DFT results

Q: What does r2SCAN+rVV10 give for SiH2(NEt2)2 adsorbed on Si(111), with one Cl on each top Si atom (coverage 0.65 per nm², intact) (remark: the gap nearly closes, so it's sensitive to the cell and method)?
A: The minimum non-bonding separation of adsorbate H from surface Cl is 2.85 Å.